First-principles data

r²SCAN+rVV10 with HSE06 band edges gives Ba₂ZrO₄(001) on a Ca₄P₂O(001) substrate a VBO (Ba₂ZrO₄ − Ca₄P₂O) of -2.45 eV and a CBO (Ba₂ZrO₄ − Ca₄P₂O) of 0.128 eV.
r²SCAN+rVV10 with HSE06 band edges gives Fm-3m KI(100) on P63mc CdS(11-20) a VBO (KI − CdS) of -0.947 eV and a CBO (KI − CdS) of 1.57 eV.
r²SCAN+rVV10 with HSE06 band edges predicts that CaO(100) on a FeS₂(100) substrate has a VBO (CaO − FeS₂) of 0.574 eV and a CBO (CaO − FeS₂) of 3.65 eV.
r²SCAN+rVV10 with HSE06 band edges gives BiInO₃(100) on a tetragonal BaTiO₃(110) substrate a VBO (BiInO₃ − BaTiO₃) of 0.218 eV and a CBO (BiInO₃ − BaTiO₃) of 0.772 eV.
r²SCAN+rVV10 with HSE06 band edges gives SiO₂(110) (I4̄2d) on an AlInN₂(010) [wurtzite (10-10)] substrate a VBO (SiO₂ − AlInN₂) of -2.71 eV and a CBO (SiO₂ − AlInN₂) of 2.60 eV.
r²SCAN+rVV10 with HSE06 band edges predicts that BiO₂(100) on a rhombohedral Ga₂O₃(011̄2) substrate has a VBO (BiO₂ − Ga₂O₃) of 0.473 eV and a CBO (BiO₂ − Ga₂O₃) of -1.85 eV.
r²SCAN+rVV10 with HSE06 band edges gives C2/m Al2O3(100) on R-3m LiCoO2(10-14) a VBO (Al₂O₃ − LiCoO₂) of -1.05 eV and a CBO (Al₂O₃ − LiCoO₂) of 1.33 eV.
r²SCAN+rVV10 with HSE06 band edges predicts that CaS(100) on a BaSnO₃(100) substrate, fit 3 has a VBO (CaS − BaSnO₃) of 0.949 eV and a CBO (CaS − BaSnO₃) of 1.76 eV.
r²SCAN+rVV10 with HSE06 band edges gives monoclinic Ga₂O₃(100) on a BaSnO₃(100) substrate a VBO (Ga₂O₃ − BaSnO₃) of -0.722 eV and a CBO (Ga₂O₃ − BaSnO₃) of 0.861 eV.
r²SCAN+rVV10 with HSE06 band edges predicts that P-3m1 MgBr2(0001) on Fm-3m Li2O(111) has a VBO (MgBr₂ − Li₂O) of -2.91 eV and a CBO (MgBr₂ − Li₂O) of -4.12 eV.
r²SCAN+rVV10 with HSE06 band edges gives R-3c LaAlO3(10-14) on F-43m AlP(110) a VBO (LaAlO₃ − AlP) of -3.17 eV and a CBO (LaAlO₃ − AlP) of -0.188 eV.
r²SCAN+rVV10 with HSE06 band edges predicts that P63/mmc BN(0001) on R3m GeTe(11-20) has a VBO (BN − GeTe) of -2.29 eV and a CBO (BN − GeTe) of 2.52 eV.